Relaxed structures from a DFT study of the step O-H* + (O)2MoF4* → (O)3MoF3* + HF (earlier: MoF6 binds at O-H and loses F as HF, then the grafted group loses F as HF to another O-H) on hydroxylated α-Al2O3(0001), with 15.3 bridging OH per nm²

They can include metastable forms, forms that only their symmetry keeps from distorting, and reference structures, such as a clean host or a free molecule. Many lattices were held, and may come from another functional. Learned potentials proposed many of the starting structures, and made any amorphous part.

A slab (49 Al, 3 F, 18 H, 1 Mo and 84 O atoms), relaxed in r2SCAN+rVV10 with the first 35 atoms held:
155
Lattice="12.5758 0 0 -6.2879 10.891 0 0 0 19" pbc="T T F"
Al 0.001 0 4.75
Al 8.085 1.556 4.75
Al 3.594 3.112 4.75
Al -0.897 4.668 4.75
Al 7.187 6.224 4.75
Al 2.696 7.78 4.75
Al -1.796 9.335 4.75
O 11.002 0.59 4.887
O 1.299 1.069 4.887
O 3.871 1.453 4.887
O 6.511 2.146 4.887
O 9.383 2.625 4.887
O -0.621 3.009 4.887
O 2.019 3.702 4.887
O 4.892 4.181 4.887
O 7.464 4.565 4.887
O -2.472 5.258 4.887
O 0.401 5.737 4.887
O 2.972 6.121 4.887
O 5.612 6.814 4.887
O -4.091 7.293 4.887
O -1.519 7.677 4.887
O 1.121 8.369 4.887
O 3.994 8.848 4.887
O 6.565 9.233 4.887
O -3.37 9.925 4.887
O -0.498 10.404 4.887
O 2.074 10.788 4.887
Al 5.39 1.038 5.752
Al 0.899 2.594 5.752
Al 8.984 4.149 5.752
Al 4.492 5.705 5.752
Al 0.001 7.261 5.752
Al -4.49 8.817 5.752
Al 3.594 10.373 5.752
Al 2.695 0.516 6.03
Al 10.78 2.075 6.032
Al 6.291 3.63 6.027
Al 1.795 5.187 6.026
Al -2.694 6.743 6.031
Al 5.391 8.3 6.028
Al 0.897 9.854 6.03
O 4.278 0.065 7.03
O 6.789 0.557 7.027
O 9.6 0.934 7.031
O -0.215 1.624 7.032
O 2.295 2.117 7.028
O 5.109 2.487 7.025
O 7.867 3.177 7.034
O 10.38 3.667 7.029
O 0.617 4.043 7.029
O 3.376 4.733 7.025
O 5.889 5.227 7.025
O 8.696 5.594 7.03
O -1.115 6.29 7.025
O 1.399 6.782 7.021
O 4.207 7.156 7.025
O 6.968 7.847 7.026
O -3.093 8.339 7.024
O -0.283 8.712 7.026
O 2.484 9.404 7.031
O 4.991 9.895 7.033
O -4.772 10.27 7.025
Al 0.007 0.004 7.906
Al 8.087 1.552 7.901
Al 3.596 3.107 7.883
Al -0.901 4.668 7.899
Al 7.187 6.227 7.896
Al 2.691 7.78 7.887
Al -1.795 9.332 7.91
Al 4.489 5.706 8.345
Al 5.385 1.026 8.357
Al 0.895 2.595 8.365
Al 8.979 4.151 8.368
Al -0.008 7.269 8.357
Al -4.481 8.816 8.357
Al 3.597 10.376 8.365
O 8.366 0.124 9.215
O 11.185 0.481 9.226
O 1.111 0.969 9.221
O 3.86 1.673 9.199
O 6.694 2.025 9.213
O 9.187 2.525 9.229
O -0.616 3.236 9.219
O 2.212 3.606 9.223
O 4.703 4.071 9.194
O 7.432 4.776 9.221
O -2.283 5.142 9.211
O 0.22 5.63 9.191
O 2.971 6.34 9.2
O 5.788 6.7 9.208
O 8.3 7.176 9.191
O -1.522 7.902 9.208
O 1.313 8.266 9.194
O 3.819 8.724 9.223
O 6.572 9.469 9.194
O -3.183 9.813 9.214
O -0.681 10.298 9.218
Al 2.69 0.508 10.148
Al 6.265 3.603 10.101
Al 1.787 5.206 10.113
Al 5.433 8.308 10.088
Al 0.903 9.857 10.14
Al 10.783 2.091 10.158
Al -2.689 6.734 10.163
Al 3.569 3.104 10.436
Al 2.669 7.802 10.447
Al 12.54 0.015 10.49
Al 8.074 1.583 10.476
Al -0.888 4.698 10.468
Al 7.219 6.229 10.465
Al -1.819 9.343 10.489
O 9.607 1.125 11.33
O 5.101 2.68 11.303
O 7.65 3.152 11.326
O -2.031 3.593 11.348
O 0.668 4.233 11.316
O 3.306 4.711 11.34
O 8.718 5.815 11.344
O -1.287 6.22 11.346
O 1.554 6.667 11.303
O 6.757 7.753 11.306
O -2.968 8.217 11.326
O -0.263 8.886 11.306
O 5.117 9.728 11.324
O -4.778 10.439 11.314
O 6.959 0.449 11.371
H 4.812 0.599 11.417
O -0.435 1.538 11.386
O 2.447 2.015 11.355
H 0.329 2.139 11.43
O 5.941 5.183 11.368
H -0.547 6.849 11.365
O 4.208 7.227 11.376
H 7.511 8.36 11.404
O 2.29 9.308 11.361
H 3.057 9.906 11.401
O -2.227 10.874 11.371
H 8.918 4.873 11.453
H 7.344 0.128 12.192
H 9.812 1.326 12.243
H 2.81 1.761 12.208
H 5.11 2.999 12.221
H 7.322 3.107 12.227
H -1.719 3.36 12.226
H 0.808 4.512 12.224
H 1.804 6.516 12.228
H -2.762 7.871 12.199
H -0.097 9.06 12.233
H 5.392 9.397 12.184
H -4.601 10.627 12.236
Mo 4.495 5.718 12.358
F 4.72 4.122 13.464
F 2.969 6.132 13.486
F 5.503 6.571 13.681

A slab (49 Al, 3 F, 18 H, 1 Mo and 84 O atoms), relaxed in rev-vdW-DF2 with the first 35 atoms held:
155
Lattice="12.5758 0 0 -6.2879 10.891 0 0 0 19" pbc="T T F"
Al 0.001 0 4.75
Al 8.085 1.556 4.75
Al 3.594 3.112 4.75
Al -0.897 4.668 4.75
Al 7.187 6.224 4.75
Al 2.696 7.78 4.75
Al -1.796 9.335 4.75
O 11.002 0.59 4.887
O 1.299 1.069 4.887
O 3.871 1.453 4.887
O 6.511 2.146 4.887
O 9.383 2.625 4.887
O -0.621 3.009 4.887
O 2.019 3.702 4.887
O 4.892 4.181 4.887
O 7.464 4.565 4.887
O -2.472 5.258 4.887
O 0.401 5.737 4.887
O 2.972 6.121 4.887
O 5.612 6.814 4.887
O -4.091 7.293 4.887
O -1.519 7.677 4.887
O 1.121 8.369 4.887
O 3.994 8.848 4.887
O 6.565 9.233 4.887
O -3.37 9.925 4.887
O -0.498 10.404 4.887
O 2.074 10.788 4.887
Al 5.39 1.038 5.752
Al 0.899 2.594 5.752
Al 8.984 4.149 5.752
Al 4.492 5.705 5.752
Al 0.001 7.261 5.752
Al -4.49 8.817 5.752
Al 3.594 10.373 5.752
Al 6.291 3.631 6.049
Al 1.795 5.187 6.048
Al 2.695 0.516 6.052
Al 10.78 2.075 6.054
Al -2.694 6.743 6.053
Al 5.391 8.301 6.05
Al 0.898 9.854 6.052
O 6.79 0.556 7.049
O 2.295 2.114 7.049
O 5.111 2.489 7.047
O 3.374 4.734 7.048
O 5.889 5.225 7.047
O -1.117 6.291 7.047
O 1.4 6.78 7.043
O 4.209 7.157 7.047
O 6.965 7.847 7.049
O -3.092 8.338 7.046
O -0.281 8.714 7.048
O -4.77 10.271 7.047
O 4.276 0.066 7.052
O 9.602 0.935 7.053
O -0.217 1.624 7.054
O 7.865 3.178 7.056
O 10.38 3.665 7.051
O 0.618 4.044 7.051
O 8.698 5.595 7.051
O 2.482 9.406 7.052
O 4.992 9.893 7.055
Al 0.007 0.004 7.939
Al 8.087 1.552 7.934
Al 3.595 3.107 7.915
Al -0.901 4.668 7.931
Al 7.188 6.226 7.929
Al 2.692 7.78 7.919
Al -1.795 9.332 7.942
Al 5.385 1.026 8.389
Al 0.894 2.594 8.396
Al 8.98 4.152 8.399
Al 4.489 5.706 8.378
Al -0.008 7.269 8.388
Al -4.482 8.816 8.389
Al 3.597 10.376 8.397
O 3.858 1.671 9.242
O 4.703 4.072 9.241
O 0.223 5.63 9.234
O 2.972 6.338 9.248
O 8.304 7.175 9.234
O 1.313 8.268 9.238
O 6.571 9.468 9.238
O 8.365 0.123 9.26
O 11.184 0.484 9.271
O 1.113 0.968 9.266
O 6.694 2.027 9.258
O 9.189 2.525 9.275
O -0.617 3.235 9.264
O 2.21 3.606 9.266
O 7.432 4.774 9.264
O -2.282 5.144 9.254
O 5.788 6.699 9.256
O -1.522 7.901 9.253
O 3.821 8.724 9.265
O -3.184 9.815 9.258
O -0.679 10.298 9.263
Al 5.433 8.307 10.144
Al 2.69 0.507 10.202
Al 10.784 2.091 10.212
Al 6.264 3.605 10.158
Al 1.788 5.206 10.168
Al -2.687 6.734 10.218
Al 0.904 9.857 10.194
Al 8.073 1.583 10.536
Al 3.567 3.102 10.494
Al -0.888 4.7 10.527
Al 7.222 6.23 10.526
Al 2.669 7.804 10.507
Al -1.82 9.344 10.55
Al 12.539 0.016 10.551
O 6.946 0.451 11.443
O 9.611 1.11 11.397
O 2.433 2.016 11.425
O 5.102 2.668 11.371
O 7.659 3.161 11.397
O -2.045 3.598 11.417
O 0.671 4.217 11.384
O 3.307 4.714 11.41
O 5.939 5.18 11.438
O 8.725 5.805 11.414
O -1.278 6.229 11.416
O 1.544 6.668 11.371
H -0.526 6.864 11.431
O 4.212 7.225 11.448
O 6.764 7.762 11.375
O -2.982 8.22 11.395
O -0.259 8.87 11.373
O 2.296 9.316 11.432
O 5.102 9.731 11.394
O -4.774 10.423 11.381
O -2.22 10.883 11.442
H 4.829 0.615 11.487
O -0.428 1.546 11.458
H 0.347 2.154 11.5
H 8.925 4.85 11.519
H 7.531 8.374 11.467
H 3.077 9.917 11.47
H 7.347 0.121 12.265
H 9.817 1.324 12.318
H 2.81 1.755 12.282
H 5.105 2.996 12.299
H 7.321 3.107 12.304
H -1.721 3.361 12.301
H 0.808 4.511 12.299
H 1.806 6.516 12.305
H -2.764 7.862 12.272
H -0.095 9.061 12.308
H 5.393 9.391 12.259
H -4.598 10.624 12.311
Mo 4.496 5.717 12.449
F 4.724 4.1 13.551
F 2.951 6.137 13.574
F 5.517 6.577 13.774

A slab (49 Al, 3 F, 18 H, 1 Mo and 84 O atoms), relaxed in PBEsol with the first 35 atoms held:
155
Lattice="12.5758 0 0 -6.2879 10.891 0 0 0 19" pbc="T T F"
Al 0.001 0 4.75
Al 8.085 1.556 4.75
Al 3.594 3.112 4.75
Al -0.897 4.668 4.75
Al 7.187 6.224 4.75
Al 2.696 7.78 4.75
Al -1.796 9.335 4.75
O 11.002 0.59 4.887
O 1.299 1.069 4.887
O 3.871 1.453 4.887
O 6.511 2.146 4.887
O 9.383 2.625 4.887
O -0.621 3.009 4.887
O 2.019 3.702 4.887
O 4.892 4.181 4.887
O 7.464 4.565 4.887
O -2.472 5.258 4.887
O 0.401 5.737 4.887
O 2.972 6.121 4.887
O 5.612 6.814 4.887
O -4.091 7.293 4.887
O -1.519 7.677 4.887
O 1.121 8.369 4.887
O 3.994 8.848 4.887
O 6.565 9.233 4.887
O -3.37 9.925 4.887
O -0.498 10.404 4.887
O 2.074 10.788 4.887
Al 5.39 1.038 5.752
Al 0.899 2.594 5.752
Al 8.984 4.149 5.752
Al 4.492 5.705 5.752
Al 0.001 7.261 5.752
Al -4.49 8.817 5.752
Al 3.594 10.373 5.752
Al 2.696 0.516 6.044
Al 10.78 2.075 6.046
Al 6.291 3.631 6.042
Al 1.795 5.187 6.041
Al -2.694 6.743 6.045
Al 5.391 8.3 6.043
Al 0.898 9.854 6.044
O 4.276 0.067 7.042
O 6.788 0.556 7.04
O 9.603 0.935 7.043
O -0.217 1.625 7.044
O 2.294 2.114 7.04
O 5.111 2.488 7.038
O 7.865 3.179 7.047
O 10.379 3.665 7.041
O 0.619 4.043 7.041
O 3.375 4.735 7.039
O 5.888 5.225 7.038
O 8.699 5.594 7.042
O -1.116 6.292 7.037
O 1.399 6.78 7.034
O 4.21 7.156 7.038
O 6.966 7.848 7.039
O -3.093 8.337 7.036
O -0.28 8.713 7.038
O 2.482 9.406 7.043
O 4.99 9.893 7.045
O -4.769 10.27 7.037
Al 0.007 0.004 7.923
Al 8.088 1.552 7.919
Al 3.595 3.107 7.9
Al -0.901 4.667 7.916
Al 7.188 6.225 7.915
Al 2.692 7.78 7.905
Al -1.795 9.332 7.927
Al 5.385 1.026 8.374
Al 0.895 2.595 8.381
Al 8.979 4.152 8.385
Al 4.49 5.706 8.364
Al -0.008 7.269 8.373
Al -4.482 8.816 8.373
Al 3.597 10.376 8.382
O 8.366 0.125 9.238
O 11.185 0.483 9.25
O 1.111 0.968 9.245
O 3.86 1.672 9.222
O 6.693 2.024 9.24
O -0.616 3.238 9.242
O 2.212 3.605 9.248
O 4.703 4.07 9.221
O 7.431 4.776 9.245
O -2.281 5.143 9.234
O 0.222 5.631 9.214
O 2.971 6.339 9.228
O 5.79 6.699 9.237
O 8.302 7.175 9.213
O -1.522 7.903 9.232
O 1.314 8.266 9.219
O 3.82 8.723 9.246
O 6.572 9.47 9.217
O -3.183 9.813 9.238
O -0.681 10.298 9.243
O 9.187 2.525 9.254
Al 6.264 3.604 10.136
Al 1.787 5.205 10.145
Al 5.435 8.309 10.118
Al 2.69 0.505 10.175
Al 10.784 2.092 10.184
Al -2.686 6.734 10.191
Al 0.904 9.857 10.166
Al 12.539 0.018 10.524
Al 8.073 1.582 10.509
Al 3.569 3.098 10.467
Al -0.889 4.703 10.5
Al 7.224 6.233 10.502
Al 2.666 7.802 10.483
Al -1.82 9.344 10.524
O 6.764 7.765 11.349
O -0.258 8.869 11.342
O -4.776 10.421 11.35
O 6.955 0.444 11.417
H 4.829 0.617 11.449
O 9.612 1.11 11.365
O -0.43 1.55 11.427
O 2.436 2.009 11.396
O 5.101 2.673 11.354
O 7.656 3.159 11.367
O -2.042 3.597 11.388
O 0.669 4.217 11.355
O 3.309 4.713 11.376
O 5.939 5.183 11.41
O 8.728 5.807 11.382
O -1.278 6.233 11.384
O 1.551 6.662 11.352
H -0.524 6.87 11.39
O 4.214 7.224 11.419
O -2.982 8.218 11.366
H 7.536 8.378 11.425
O 2.297 9.319 11.4
O 5.104 9.729 11.364
H 3.084 9.916 11.423
O -2.223 10.883 11.413
H 0.348 2.158 11.458
H 8.928 4.848 11.479
H 7.4 0.087 12.206
H 2.849 1.723 12.229
H -2.74 7.835 12.227
H 5.42 9.371 12.212
H 9.824 1.345 12.279
H 5.082 3.043 12.273
H 7.29 3.083 12.262
H -1.684 3.339 12.253
H 0.804 4.541 12.259
H 1.855 6.497 12.277
H -0.092 9.08 12.271
H -4.595 10.643 12.274
Mo 4.494 5.715 12.403
F 4.721 4.098 13.491
F 2.945 6.126 13.513
F 5.483 6.553 13.747
